RPBE gives an Al-on-Co substitution (Al_Co) in CoSi₂ (space group Fm-3m) (remark: not checked against measurements) a formation energy relative to that of Al's most stable site (extreme Co-rich limit, where a native defect costs no energy) of 1.75 eV, a formation energy relative to that of Al's most stable site (extreme Si-rich limit, where a native defect costs no energy) of 0.39 eV and a formation energy relative to that of Al's most stable site (chemical potentials midway between their two extremes) of 1.07 eV.

LAK with a full core hole on r2SCAN geometries gives an O atom (neighbours Ga at 1.87 Å (which has 4 O), Ga at 1.92 Å (4 O), In at 2.11 Å (5 O); 2.56 Å from the defect) at an O vacancy (charge +2; the missing O was bonded to 2 In and 2 Ga; nearest metals Ga at 2.2 Å, In at 2.3 Å, Ga at 2.3 Å, In at 2.7 Å and Zn at 3.0 Å) in amorphous InGaZnO₄ (a-InGaZnO₄) (spectrum broadened by 1 eV, photon energies calibrated using the experimental ZnO peak) (remark: not checked against measurements; a learned potential made the glass; includes a lasting rearrangement of the glass) a peak cross-section of the O K-edge absorption (1st of 4 peaks) of 0.92 Mb, a peak cross-section of the O K-edge absorption (2nd of 4 peaks) of 0.74 Mb, a peak cross-section of the O K-edge absorption (3rd of 4 peaks) of 0.60 Mb and a peak cross-section of the O K-edge absorption (4th of 4 peaks) of 0.41 Mb.

binary-encounter-Bethe (BEB) theory on Hartree-Fock orbitals with an ωB97M-V threshold predicts that gaseous Co(CO)2(NO)(N2) (name: dicarbonyl(dinitrogen)(nitrosyl)cobalt) (remark: not checked against measurements; its ionization threshold is unsure; Hartree-Fock's electronic state may differ from DFT's; spin-contaminated) has a peak total electron-impact ionization cross section of 12.7 Å² and an electron energy at the peak of the ionization cross section of 107 eV.

rev-vdW-DF2 gives BO on Co/Si-terminated CoSi(100) (remark: this method missed its lab check) a formation energy (against BH3(g), H2O(g) and H2(g)) of -1.75 eV.